Simulation summary

α-AlF3(01-12) at its sixfold site, ligand transfer F* + Si(CH3)4 → CH3* + SiF(CH3)3, which hands CH3 to a top Al atom (originally bonded to 6 F), 1.92 nm² cell / HSE06-D3(BJ)//r2SCAN+rVV10 (remark: r2SCAN+rVV10 missed its lab check on barriers; a lower path may exist) / intrinsic barrier from the adsorbed state 2.48 eV / TS energy relative to separated reactants 1.59 eV / backward barrier from the adsorbed product state 1.26 eV
amorphous Al2O3 with 7.2 OH per nm², reaction O-H* + B2H6 → O-B2H5* + H2, 1.11 nm² cell / r2SCAN+rVV10 (remark: this method missed its lab check on barriers; a higher saddle may lie on the way; includes a surface proton's move; one patch of a glass that a learned potential made; other bonds change too; the slab has a lower form) / transition-state energy relative to the adsorbed state 0.82 eV
α-cristobalite SiO2(101) with 4.9 NH2 per nm², reaction N-H* + Zr(NMe2)4 → N-Zr(NMe2)3* + HNMe2 (first ligand exchange), 1.63 nm² cell / HSE06-D3(BJ)//r2SCAN+rVV10 (remark: r2SCAN+rVV10 missed its lab check on barriers; the surface is metastable, as it has a lower form) / forward reaction barrier from the adsorbed state 0.46 eV / transition state energy with respect to the isolated reactants -0.57 eV / backward barrier from the adsorbed products 0.91 eV / overall energy barrier including desorption (largest rise from any state to a later one) 0.95 eV
4H-polytype SiC, (0001) surface with bilayer steps, remaining dangling bonds terminated by H, reaction C2H4(g) → C2H4* (addition to dangling bonds; one C atom bonds to each site) at an atom of a step's edge and the lower terrace's nearest (bare C and bare Si), 2.62 nm² cell / rev-vdW-DF2//r2SCAN+rVV10 (remark: r2SCAN+rVV10 missed its lab check on barriers) / forward reaction barrier from the adsorbed state 0.13 eV / transition state energy with respect to the isolated reactants -0.11 eV / reverse activation energy 3.68 eV / overall energy barrier (largest rise from any state to a later one) 0.13 eV
adsorbate-free m-HfO$_{2}$($\bar{1}$11), etch step *Hf + *OH + HBr(g) → *Hf-Br + H2O(g) (HBr turning OH into H2O; once the site has reacted with 1 HBr), 1.31 nm² cell / RPBE//r2SCAN+rVV10 (remark: not checked against measurements) / intrinsic barrier from the adsorbed state 0.10 eV / TS energy relative to separated reactants 0.20 eV / backward barrier from the adsorbed product state 0.36 eV
Si(001)-(2×1) with all other surface sites capped by H, reaction SiH3Cl(g) → SiH2Cl* + H* (dissociative adsorption; SiH2Cl goes to the Ge atom and H to the Si atom) at the two atoms of one dimer (bare Si and bare Ge), 2.36 nm² cell / rev-vdW-DF2//r2SCAN+rVV10 (remark: r2SCAN+rVV10 missed its lab check on barriers) / forward reaction barrier from the adsorbed state 0.25 eV / transition state energy with respect to the isolated reactants -0.15 eV / reverse activation energy 1.75 eV
Ir(111) with 1.0 F per nm² on its terrace, etch step *IrF3 + *F → IrF4(g) (the Ir is an adatom, and takes F from the terrace), 1.02 nm² cell / RPBE//r2SCAN+rVV10 (remark: not checked against measurements; a higher saddle may lie on the way; a structure isn't fully relaxed) / ΔE‡ 0.84 eV / backward barrier from the adsorbed product state 0.22 eV
clean copper (110) surface, reaction BuSH → SH* + C4H9* (BuSH = butanethiol), 1.08 nm² cell / rev-vdW-DF2//r2SCAN+rVV10 (remark: r2SCAN+rVV10 missed its lab check on barriers) / transition-state energy relative to the adsorbed state 1.04 eV / TS energy relative to separated reactants -0.02 eV
ZnF$_{2}$ surface with (110) orientation, ligand transfer F* + BCl3 → Cl* + BFCl2, which hands Cl to a top Zn atom (originally bonded to 5 F), 1.65 nm² cell / HSE06-D3(BJ)//r2SCAN+rVV10 (remark: r2SCAN+rVV10 missed its lab check on barriers; no saddle was found) / intrinsic barrier from the adsorbed state 0.41 eV / overall barrier including desorption (largest rise from any state to a later one) 0.41 eV
clean molybdenum (110) surface, reaction iPrOH → OiPr* + H* (by O-H scission; iPrOH = isopropanol), 1.12 nm² cell / r2SCAN+rVV10 (remark: this method missed its lab check on barriers) / transition-state energy relative to the adsorbed state 0.30 eV / TS energy relative to separated reactants -0.91 eV
Si(100)-(2×1) slab fully F-capped at the dimers, one F per dimer atom, etch step (*Si)SiF3 → *SiF + SiF2(g) (SiF2 leaving; once the site has reacted with 2 F2), 1.18 nm² cell / ωB97M-V//r2SCAN+rVV10 with a CCSD(T) cluster correction (remark: r2SCAN+rVV10 missed its lab check on barriers) / ΔE‡ 2.43 eV / backward barrier from the adsorbed product state 0.26 eV / overall barrier including desorption (largest rise from any state to a later one) 2.47 eV
amorphous Si$_{2}$N$_{2}$O with surface coverages of 1.7 nm⁻² for NH$_{2}$, 3.4 nm⁻² for OH and 3.4 nm⁻² for NH, reaction O-H* + SnCl4 → O-SnCl3* + HCl, 1.18 nm² cell / ωB97M-V//r2SCAN+rVV10 (remark: r2SCAN+rVV10 missed its lab check on barriers; its edge-sharing tetrahedra may be unusually reactive; one patch of a glass that a learned potential made; the slab has a lower form) / transition-state energy relative to the adsorbed state 1.05 eV / TS energy relative to separated reactants -0.27 eV
amorphous Ta$_{2}$O$_{5}$ surface bearing 4.7 OH groups per nm², reaction O-H* + RuCp2 → O-Ru(C5H5)* + CpH (RuCp2 = bis(cyclopentadienyl)ruthenium), 1.27 nm² cell / r2SCAN+rVV10 (remark: this method missed its lab check on barriers; one patch of a glass that a learned potential made; the slab has a lower form) / transition-state energy relative to the adsorbed state 1.44 eV / TS energy relative to separated reactants 0.29 eV
Cu2O(100) with 5.6 bridging OH per nm² (a model of copper's native oxide), reaction O-H* + AlMe2(OiPr) → O-AlMe2* + iPrOH (AlMe2(OiPr) = isopropoxodimethylaluminium), 1.43 nm² cell / rev-vdW-DF2//r2SCAN+rVV10 (remark: r2SCAN+rVV10 missed its lab check on barriers; includes a rearrangement of the surface) / transition-state energy relative to the adsorbed state 0.49 eV
amorphous Si$_{3}$N$_{4}$ with NH$_{2}$ and NH surface densities of 4.3 and 4.3 nm⁻², etch step (*N)3Si(NH2) + HF(g) → (*N)2SiF(NH2) + *NH (HF breaking the Si-N back bond), at the Si that starts bonded to N at 1.72, N at 1.75, N at 1.77 and N at 1.77 Å, whose 1.77 Å bond breaks, 1.16 nm² cell / RPBE//r2SCAN+rVV10 (remark: r2SCAN+rVV10 missed its lab check on barriers; a higher saddle may lie on the way; its edge-sharing tetrahedra may be unusually reactive; one patch of a glass that a learned potential made; one site of one small amorphous model; the saddle covers only a later part of the step; the surface is metastable, as it has a lower form) / ΔE‡ relative to the adsorbed reactants 2.00 eV / barrier height relative to the separated reactants 1.35 eV
amorphous WO3 with 4.1 OH per nm² (a model of tungsten's native oxide), reaction [C2H3O2]* + Ru(EtCp)2 → EtCp* + [C2H3O2]Ru(EtCp) (Ru(EtCp)2 = bis(ethylcyclopentadienyl)ruthenium) at a full inhibitor layer of acetic acid (bound by AcOH + OH* → C2H3O2* + H2O; 3.4 per nm²), less one molecule per cell,, 1.46 nm² cell / optB88-vdW//r2SCAN+rVV10 (remark: not checked against measurements; a higher saddle may lie on the way; an inhibitor lifts off the surface, over an unknown barrier; from a constrained structure, not a true saddle; its electronic state is in doubt; may be too low, as electrons probably enter the slab's coarsely sampled conduction band; one patch of a glass that a learned potential made) / transition-state energy relative to the adsorbed state 2.35 eV
amorphous MoO$_{3}$ with 4.1 OH/nm² (model of the native oxide on Mo), reaction MoF6 → MoF5* + F* (with one of the surface's OH pulled off it and onto the Mo, so that the unit has no bond to the surface), 1.46 nm² cell / r2SCAN+rVV10 (remark: this method missed its lab check on barriers; from a constrained structure, not a true saddle; one patch of a glass that a learned potential made) / transition-state energy relative to the adsorbed state 0.33 eV / TS energy relative to separated reactants -0.17 eV
clean Si(001)-2×1, reaction PH3(g) → PH2* + H* (dissociative adsorption; PH2 goes to the Si atom and H to the Ga atom) at the two atoms of one dimer (bare Si and bare Ga), 2.36 nm² cell / RPBE//r2SCAN+rVV10 (remark: r2SCAN+rVV10 missed its lab check on barriers; the adsorbed state is at another site) / forward reaction barrier from the adsorbed state 1.08 eV
bare germanium (001) wafer surface, 2×1 reconstructed, reaction SiH3CH3(g) → SiH2CH3* + H* (dissociative adsorption; SiH2CH3 goes to the Ge atom and H to the B atom) at the two atoms of one dimer (bare Ge and bare B), 2.56 nm² cell / rev-vdW-DF2//r2SCAN+rVV10 (remark: r2SCAN+rVV10 missed its lab check on barriers; a barrierless path may exist; a higher saddle may lie on the way; a lower path may exist; the saddle covers only a later part of the step; the saddle may be that of another motion) / E$_{a}$ (relative to the path's starting point) 0.09 eV / transition state energy with respect to the isolated reactants -0.45 eV / reverse activation energy 1.06 eV
Ge(100)-(2×1), with one H on each dimer atom, etch step (*Ge)2(*GeH)GeH + CF2(g) → (*Ge)2GeH-CF2-*GeH (CF2 inserting into the Ge-Ge dimer bond), 1.28 nm² cell / RPBE//r2SCAN+rVV10 (remark: r2SCAN+rVV10 missed its lab check on barriers) / ΔE‡ relative to the adsorbed reactants 0.71 eV / barrier height relative to the separated reactants 0.83 eV / reverse activation energy 2.26 eV / overall energy barrier (largest rise from any state to a later one) 0.83 eV
clean tungsten (110) surface, reaction [C5H7O2]* + Mo(C6H6)2 → [C5H7O2]Mo(C6H6)* + C6H6 at a full inhibitor layer of acetylacetone (enol) (bound by Hacac → C5H7O2* + ½ H2; 2.7 per nm²), 1.48 nm² cell / r2SCAN+rVV10 (remark: not checked against measurements; from a constrained structure, not a true saddle) / transition-state energy relative to the adsorbed state 2.26 eV
bare GaN(10$\bar{1}$0), reaction Sc (adatom) + Ga (top layer) → Sc (top layer) + Ga (adatom) (an adatom's exchange into the top layer), 1.32 nm² cell / RPBE//r2SCAN+rVV10 (remark: not checked against measurements) / forward reaction barrier, E$_{a}$,fwd 0.39 eV / reverse activation energy 2.00 eV
clean TiN(100) surface, reaction Mo(MeCp)(CO)2(NO) → O* + C8H7MoNO2* (Mo(MeCp)(CO)2(NO) = dicarbonyl(methylcyclopentadienyl)(nitrosyl)molybdenum) at a full inhibitor layer of acetylacetone (enol) (bound by Hacac → C5H7O2* + ½ H2; 3.4 per nm²), 1.78 nm² cell / rev-vdW-DF2//r2SCAN+rVV10 (remark: not checked against measurements; its electronic state is in doubt) / transition-state energy relative to the adsorbed state 2.14 eV
bare C54-TiSi$_{2}$(001) slab, reaction C4H10O3P* → C4H9* + HO3P* at a full inhibitor layer of butylphosphonic acid (bound by BuPO3H2 → PC4H10O3* + H*; 3.8 per nm²), 1.57 nm² cell / rev-vdW-DF2//r2SCAN+rVV10 (remark: r2SCAN+rVV10 missed its lab check on layers' densities and losses; the slab has a lower form) / activation energy (E$_{act}$) 2.69 eV